Calculated properties

| Crystal | Symmetry | Case | Functional | Remark | Result |
|---|---|---|---|---|---|
| the reaction Si2Cl6* → 2 SiCl3* on Si-terminated tetragonal MoSi2(112) precovered with 16.9 Si per nm² | - | 1.24 nm² cell | harmonic transition-state theory on r2SCAN+rVV10//rev-vdW-DF2 | the same calculation in rev-vdW-DF2 missed its lab check on clean surfaces' barriers; the surface itself rearranges; the layer rearranges into a lower form than its reference; the layer has a lower arrangement that the search missed; counts from the reactant's rearranged layer; a lower path, on which other bonds change too, may exist; DFT didn't follow the whole path; may be too fast, as any rise to the separated fragments isn't counted | log10 k_fwd (s⁻¹) at 200 °C 3.2; log10 k_fwd (s⁻¹) at 300 °C 4.9; log10 k_fwd (s⁻¹) at 400 °C 6.1 |
| the gas-phase dissociation WCl4(OiPr)2 → WCl4(OiPr) + OiPr | - | - | ωB97M-V//ωB97X-D3(BJ) | not checked against measurements | BDE at 0 K 2.80 eV |
| Si₀.₅Ge₀.₅(100), with OH on each dimer's Si and H on its Ge, on alternate sides of the row | - | band of the Si-O stretch of OH bonded to Si (mixed with the bend of OH bonded to Si; motion of the slab's own bonds; the higher in wavenumber of 2 such; 2 modes per cell) at the reacting site before the step O-H* + MoO2Cl2 → O-MoO2Cl* + HCl, in-plane cell area of 1.2 nm² | rev-vdW-DF2 | one random arrangement of the alloy | average bond length for the stretching mode 1.677 angstrom |
| low-density amorphous InGaZnO₄ (5.53 g/cm³) | - | Zn atom (bonded to 3 O and 1 H; to 3 O without the defect; 1.68 Å from the defect) at two interstitial H from a split H2 (charge 0; as one H on metal and a hydroxyl; the metals nearest to either H are Zn at 1.7 Å, Zn at 1.7 Å, Zn at 2.3 Å, Ga at 2.4 Å and Ga at 2.6 Å) | r2SCAN | such values missed their lab check; a learned potential made the glass | ⁶⁷Zn quadrupolar coupling constant C_Q -10.6 MHz; asymmetry η_Q of the quadrupole coupling tensor 0.73 |
| S substituting for Si at the tetragonal WSi₂(110)/Ta-terminated WC-type TaN(0001) coincidence interface | - | substitution at the most compressed Si site, coverage one solute per 0.71 nm², 4 and 9 surface cells matched, relative rotation 0.2°, TaN strained 3.1% and 2.3% | r2SCAN | not checked against measurements; an idealized interface, with no sites tried inside the TaN | impurity segregation energy with respect to a substitutional lattice site in bulk WSi₂ (negative if bound) -0.31 eV |
| cubic GaAl₃P₄ | #215 | magnesium incorporated on the gallium sublattice, ordered structure, atoms exchanged with the bulk elements | r2SCAN with HSE06 band edges | not checked against measurements | ΔH_f (E_F = E_VBM + E_g/2) 0.25 eV; lowest-formation-energy charge state at midgap -1 e |
| amorphous ternary oxide containing gallium and zinc in a mole ratio of 1 to 1 | - | Zn atom (bonded to 4 O; 2.27 Å from the defect) at an O vacancy holding two H (charge 0; as two H on metals; the missing O was bonded to 2 Ga and 1 Zn; nearest metals Ga at 1.8 Å, Ga at 1.9 Å, Zn at 2.4 Å, Zn at 2.6 Å and Ga at 3.4 Å) | LAK on r2SCAN geometries | such values missed their lab check; a learned potential made the glass; includes a lasting rearrangement of the glass; the sign means little, as η is near 1 | ⁶⁷Zn quadrupolar coupling constant C_Q -18.1 MHz |
| amorphous ternary oxide containing indium and zinc in a mole ratio of 1 to 2 | - | O atom (bonded to 2 In and 2 Zn; 3.37 Å from the defect) at interstitial H (charge +1; as a hydroxyl; nearest metals Zn at 2.3 Å, In at 2.7 Å, Zn at 2.8 Å, In at 2.9 Å and Zn at 3.0 Å) | LAK on r2SCAN geometries | such values missed their lab check; a learned potential made the glass; includes a lasting rearrangement of the glass | ¹⁷O NMR quadrupolar coupling parameter C_Q 1.51 MHz |
| step Si₂H₆* + F* → SiH₃SiH₂* + HF* on the C54 TiSi₂(131) surface terminated by Si/Ti (setting a < b < c) | - | - | harmonic transition-state theory on r2SCAN+rVV10//rev-vdW-DF2 | the same calculation in rev-vdW-DF2 missed its lab check on barriers | base-10 logarithm of the per-site forward rate constant in s⁻¹ at 200 °C and unit coverages -10.3; base-10 logarithm of the per-site forward rate constant in s⁻¹ at 300 °C and unit coverages -6.3; base-10 logarithm of the per-site forward rate constant in s⁻¹ at 400 °C and unit coverages -3.5 |
| dissociation step Si₂H₆(ad) → 2 SiH₃(ad) on the HfSi(210) slab terminated by Si atoms (lattice constants b < c < a) | - | - | harmonic transition-state theory on RPBE//rev-vdW-DF2 | - | log10 of the reverse rate coefficient in s⁻¹ per surface site at 300 °C, for unit coverages of the reacting species 8.0; log10 of the reaction probability per incident gas molecule at 300 °C -1.5 |
| Mg3 cluster adsorbed on the clean (-111) surface of monoclinic HfO₂ | - | lowest-energy non-flat-lying structure | r2SCAN+rVV10 | - | shortest Mg-Mg internuclear distance in the cluster 2.87 angstrom; minimum distance to surface O atoms 1.95 angstrom; cluster net spin magnetic moment from Hirshfeld analysis 0.2 μ_B; binding energy of the cluster to the surface, relative to the free cluster in the same frozen geometry (positive if bound) 2.99 eV |
| conversion of H₂O₂ and Si(OH)₂(NHSiH₃)(CH₂SiH₃) to SiH₃(NH₂) and Si(OH)₂(OOH)(CH₂SiH₃) in an aqueous medium | - | 1 molar in pure water, molecules treated as undissociated, explicit solvent omitted | ωB97M-V/SMD//B3LYP-D4 | checked against only a few measurements | ΔG of reaction (25 °C) -15.9 kJ/mol; electronic energy change of the reaction -11.8 kJ/mol |
| amorphous ternary oxide containing indium and gallium in a mole ratio of 2 to 1 | - | O atom (bonded to 3 In and 1 Ga; 3.32 Å from the defect) at an O vacancy with one H 2.6 Å away (charge -1; as H on metal; the missing O was bonded to 2 In and 1 Ga; the metals nearest to the vacant site are In at 1.4 Å, In at 1.9 Å, Ga at 2.2 Å, In at 3.4 Å and In at 3.4 Å) | r2SCAN | not checked against measurements; a learned potential made the glass; metals trap two of the electrons, and in HSE06 such forms are almost never as stable as charge +1; without the cell's charged background, about 0.2 eV higher per unit of positive charge; with the core hole its sign may differ | initial-state oxygen 1s core-electron binding energy minus its mean value in the film without defects 0.46 eV; defect-induced initial-state shift in the O 1s binding energy of the same atom 0.27 eV |
| hexagonal tungsten monocarbide | #187 | phosphorus interstitial migration, P on the C site with that atom kicked out in the ground state, along the fastest diffusion direction, in the (001) plane | r2SCAN+rVV10 + harmonic transition-state theory on rescaled r2SCAN geometries and vibrations | not checked against measurements; the small cell strains the interstitial, raising its energy; the small cell strains the saddle, raising its energy; the barrier within one plane is at rougher settings; one saddle of the network is mostly a move of host atoms, with an assumed prefactor; one hop wasn't confirmed by a DFT saddle, so a barrier may be higher; most of the impurity would be trapped at vacancies, so a measured diffusivity would be lower | log10 diffusivity (m²/s, T = 100 °C) -37.2; log10 diffusivity (m²/s, T = 400 °C) -23.8; log10 diffusivity (m²/s, T = 800 °C) -17.6; Arrhenius activation energy E_a of diffusion at 400 °C 2.23 eV; log₁₀[D₀/(m² s⁻¹)] at 400 °C -7.1 |
| low quartz (silicon dioxide) | - | oxygen divacancy, spin magnetic moments of 1 and 0 μB in charge states +1 and 0, respectively, metastable in charge state +1 | HSE06 | one charge is never the lowest (negative U); the carrier changes its orbital on the way; from an extrapolated curve; such barriers missed their lab check, and real ones can be far lower | classical barrier to electron trapping by the defect in charge state +1, from configuration-coordinate curves 2.13 eV; classical hole trapping barrier from configuration-coordinate potential energy curves, defect charge 0 before capture 0.00 eV |
| cubic trimolybdenum silicide | #223 | aluminum incorporated on the silicon sublattice | r2SCAN | - | Bader charge on Al 1.38 e; local magnetic moment on Al 0 μ_B; V_rel 2.2 Å³; minimum Al-Mo distance 2.75 angstrom |
| amorphous mixed oxide of indium, gallium and zinc in the atomic proportions 1:3:6 | - | O atom (bonded to 2 Ga and 1 Zn; 2.64 Å from the defect) at an O vacancy with one H 3.7 Å away (charge -1; as H on metal; the missing O was bonded to 1 Ga and 3 Zn; the metals nearest to the vacant site are Ga at 1.3 Å, Ga at 1.7 Å, Zn at 2.3 Å, Zn at 3.3 Å and Zn at 3.4 Å) | r2SCAN | such values missed their lab check; a learned potential made the glass; metals trap two of the electrons, and in HSE06 such forms are almost never as stable as charge +1 | ¹⁷O NMR quadrupolar coupling parameter C_Q 5.80 MHz; asymmetry η_Q of the quadrupole coupling tensor 0.60 |
| α-TeO2 | P41212 | Pd on Te's site | G0W0 from r2SCAN + r2SCAN relaxation energies | less sure for a partly filled d or f shell; the carriers may be the host's own; a charge may not be stable; the host's gap may be too narrow; a doubtful quasiparticle; not converged with the cell's size; not checked against measurements | (4+/3+) thermodynamic transition level above the valence band edge 0.43 eV |
| otherwise H-passivated (110) surface of Si | - | band of the Si-H stretch of SiH bonded to Ge and two Si (one mode per cell) at the reacting site before the step Br* + H* → HBr(g) (at two bonded surface atoms (Ge-Br and Ge-H)), in-plane cell area of 1.3 nm² | r2SCAN+rVV10 | - | ω_harm 2162 cm⁻¹; anharmonicity-corrected wavenumber (Morse model) 2083 cm⁻¹; harmonic freq. (deuterated, H → D) 1555 cm⁻¹ |
| HfO₂ (monoclinic, P21/c) with an Se anion-site fraction of 3.12% | - | relaxed lattice, Hf₃₂O₆₂Se₂ simulation cell | r2SCAN+rVV10 | - | ρ 10.254 g/cm3; effective infrared-active mode frequency 326 cm⁻¹ |
| reaction Ru(PhEt)(chd)* → Ru(chd)* + PhEt* on Ru(10-15) precovered with 5.9 O per nm² | - | 1.69 nm² cell, PhEt: ethylbenzene, chd: 1,3-cyclohexadiene | rev-vdW-DF2 | this method missed its lab check on clean surfaces' barriers; the layer rearranges into a higher form than its reference, and a lower one may exist; the search may have missed a lower arrangement of the layer; the top lies below the separated reactants or products | energy of the activated complex relative to the reactant in the gas phase -3.31 eV |
| adsorbed SiH₃SiH₂ on the silicon-terminated (111) surface of NiSi₂ already bearing 1.7 PF₃ per square nanometer | - | in-plane cell area 1.15 nm² | r2SCAN+rVV10//rev-vdW-DF2 | the same calculation in rev-vdW-DF2 missed its lab check on clean surfaces; an adsorbed state may be short-lived | formation energy with SiH₄(g) and H₂(g) as reference states -0.87 eV; coverage-induced change in adsorption energy from the clean surface (positive if weaker) -0.08 eV |
| A-lanthanum(III) oxide | - | complex of yttrium incorporated on the lanthanum sublattice and aluminum incorporated on the lanthanum sublattice, charge -1, spin 1/2, about Cs symmetry, nucleus: La with 7 O at 2.34 to 2.74 Å, 3.98 Å from the atom with the most spin, mean of 2 alike | HSE06 | - | atomic spin population (Voronoi partitioning) 0.005 electrons; N_d↑ − N_d↓ in the atom's PAW sphere 0.003 electrons; f component of the site's PAW-sphere spin magnetisation 0.002 electrons |
| monoclinic ZrO₂(-111) hydroxylated to 4.5 bridged OH groups/nm² | - | Zr atom (in C5H5Zr; bonded to 5 C, and to 3 O of the surface) of the adsorbed product of the step O-H* + (O)2Zr(C5H5)(NMe2)* → (O)3Zr(C5H5)* + HNMe2 (earlier: ZrCp(NMe2)3 binds at O-H and loses NMe2 as HNMe2, then the grafted group loses NMe2 as HNMe2 to another O-H), adsorption density 0.75 nm⁻² | r2SCAN ΔSCF on r2SCAN+rVV10 geometries | not checked against measurements; the product may have lower forms; less sure for a transition metal in a compound | shift in Zr 3d5/2 binding energy from Zr bonded to 3 N and 5 C in gas-phase ZrCp(NMe2)3 0.41 eV; initial-state part of the Zr 3d5/2 shift (relative to Zr bonded to 3 N and 5 C in gaseous ZrCp(NMe2)3) 1.06 eV; final-state (screening) part of the Zr 3d5/2 shift (relative to Zr bonded to 3 N and 5 C in gaseous ZrCp(NMe2)3) -0.65 eV |
| reaction AlH3(N(CH3)3)* → AlH2(N(CH3)3)* + H* on Mo(110) precovered with 2.3 (Cp) per nm² | - | in-plane cell area 1.75 nm² | RPBE//rev-vdW-DF2 | the clean surface's cell may differ in width | difference in gas-referenced transition-state energy between the covered and clean surfaces (covered − clean) 0.88 eV |
| zircon-type hafnium orthosilicate | - | vacancy on the silicon sublattice, charge +2, spin 2, about Cs symmetry, nucleus: O with 1 O at 1.32 Å and 2 Hf at 2.27 to 2.81 Å, 5.44 Å from the atom with the most spin | HSE06 | a lower, rearranged state exists; the state is in doubt | oxygen-17 hyperfine interaction tensor eigenvalue closest to zero 2.18 MHz; ¹⁷O A-tensor eigenvalue of intermediate magnitude 7.56 MHz; oxygen-17 hyperfine interaction tensor eigenvalue farthest from zero -54.1 MHz; core spin-polarisation contribution to A_iso(¹⁷O) 17.8 MHz |
| O-vacancy defect in an a-In-Ge-O film composition of In:Ge = 5:1 (atomic) | - | O site with 2 In + 1 Ge neighbours, averaged over 5 sites | HSE06 | a learned potential made the glass; not checked against measurements | lowest vacancy hopping barrier for a single hop in the +2 charge state 0.69 eV |
| F-43m GaSb with [Se_Sb] = 1.1×10²¹ cm⁻³ (6.25% of Sb sites) | - | without spin-orbit coupling, r2SCAN+rVV10 cell size and shape kept as before doping, periodically spaced neutral dopants | r2SCAN | not checked against measurements | CBM-referenced L-valley energy of the dopant-free host 0.195 eV; shift of the L-point conduction band valley relative to E_C after doping 0.236 eV; E_c(0.81 ΓX) − E_CBM in the undoped host 0.559 eV; (E_Δ − E_c)_doped − (E_Δ − E_c)_undoped for the conduction valley at k = 0.81 ΓX 0.266 eV |
| near-interface V_O for SiO₂ on the polar c-plane faces of 4H-SiC | - | a-SiO₂, 0.7 Å from interface 2 with the C-terminated (000-1) face of 4H-SiC | TASK | one site in one model; a metastable level in HSE06; the defect moves or rebonds away from this site; the same calculation in HSE06 missed its lab check | (-1/-2) charge transition level above the VBM of 4H-SiC 2.63 eV |
| diffusion of the pair of substitutional Ti and a vacancy on Al sites along the (211) twin boundary in θ-CuAl2 | - | - | r2SCAN | not checked against measurements | energy change on moving the defect from bulk CuAl₂ to the boundary (negative if energetically favourable) -0.27 eV |
| ferroelectric lithium metatantalate | - | platinum incorporated on the lithium sublattice | r2SCAN | - | platinum Bader net charge at a total defect charge of +6 2.00 e; platinum Bader net charge at a total defect charge of +5 1.91 e; platinum Bader net charge at a total defect charge of +4 1.79 e; platinum Bader net charge at a total defect charge of +3 1.60 e; platinum Bader net charge at a total defect charge of +1 0.89 e; platinum Bader net charge at a total defect charge of -1 0.13 e |
| amorphous mixed oxide of indium, gallium and zinc in the atomic proportions 3:2:1 | - | O atom (bonded to 2 In and 1 Ga; 2.98 Å from the defect) at an O vacancy (charge 0; the missing O was bonded to 1 In, 1 Ga and 1 Zn; nearest metals Zn at 1.5 Å, Ga at 1.7 Å, In at 2.5 Å, In at 3.1 Å and Ga at 3.4 Å) | r2SCAN | such values missed their lab check; a learned potential made the glass | ¹⁷O NMR quadrupolar coupling parameter C_Q 4.84 MHz; asymmetry η_Q of the quadrupole coupling tensor 0.46 |